Simulation summary

According to HSE06, LaTi2Ga2 [I4/mmm] (on the lattice of LaSc2Ga2) (remark: doubtful) has a wavenumber of the lowest-lying optical phonon at the Brillouin zone centre (negative if imaginary) of 89.26 cm-1.
According to AM05, Al2InGaAsSb3 [Amm2] has a wavenumber of the lowest-lying optical phonon at the Brillouin zone centre (negative if imaginary) of 30.80 cm-1.
At the HSE06 level, Ti2Sn2Te3SSe4 [P1] (+2.4% shear, axes [010] and [001]) shows a wavenumber of the lowest-lying optical phonon at the Brillouin zone centre (negative if imaginary) of 30.03 cm-1.
At the r2SCAN level, alpha-Sr2VO4 (under biaxial strain of +1% in the (001) plane) shows a wavenumber of the lowest-lying optical phonon at the Brillouin zone centre (negative if imaginary) of 122.8 cm-1.
According to r²SCAN+D3(BJ), LaPtI [P-3m1] has a wavenumber of the lowest-lying optical phonon at the Brillouin zone centre (negative if imaginary) of 43.67 cm-1.
According to r²SCAN+D3(BJ), ordered AlI0.5Br0.5 [C2/m] has a wavenumber of the lowest-lying optical phonon at the Brillouin zone centre (negative if imaginary) of 18.02 cm-1.
According to HSE06, Ag2Ga2GeO6 [C2/m] has a wavenumber of the lowest-lying optical phonon at the Brillouin zone centre (negative if imaginary) of 65.16 cm-1.
According to r2SCAN, In5B2AsSb6 [R3m] has a wavenumber of the lowest-lying optical phonon at the Brillouin zone centre (negative if imaginary) of 21.86 cm-1.
According to MACE-MPA-0 (machine-learned potential), As2Te2Se [Immm] has a wavenumber of the lowest-lying optical phonon at the Brillouin zone centre (negative if imaginary) of -87.90 cm-1.
At the SevenNet-0 (machine-learned potential) level, CeScSi [I4/mmm] ((001) plane strained biaxially by -3%, remaining dimensions unchanged) shows a wavenumber of the lowest-lying optical phonon at the Brillouin zone centre (negative if imaginary) of 63.00 cm-1.
At the r2SCAN level, LaFeNiSi2 [I-4m2] shows a wavenumber of the lowest-lying optical phonon at the Brillouin zone centre (negative if imaginary) of 151.6 cm-1.
At the PBEsol level, sinoite (Si2N2O) (under biaxial strain of -1.5% in the (010) plane) shows a wavenumber of the lowest-lying optical phonon at the Brillouin zone centre (negative if imaginary) of 187.8 cm-1, an average lattice thermal conductivity at 300 K of 71.94 W m⁻¹ K⁻¹ and an average κ_L at 300 K (isotopically pure) of 72.92 W m⁻¹ K⁻¹.
At the SevenNet-l3i5 (machine-learned potential) level, tetragonal rutile VO2 (under 2.5 GPa pressure) shows a wavenumber of the lowest-lying optical phonon at the Brillouin zone centre (negative if imaginary) of 113.3 cm-1.
According to SevenNet-l3i5+D3(BJ) (machine-learned potential), NbS2Br2 [P-1] has a wavenumber of the lowest-lying optical phonon at the Brillouin zone centre (negative if imaginary) of 60.43 cm-1.
At the PBEsol level, AgCuGa2O4 [P-6m2] (under biaxial strain of -3.6% in the (0001) plane) shows a wavenumber of the lowest-lying optical phonon at the Brillouin zone centre (negative if imaginary) of 44.68 cm-1.
At the PBEsol level, MnPd5 [Cmmm] shows a wavenumber of the lowest-lying optical phonon at the Brillouin zone centre (negative if imaginary) of 128.2 cm-1.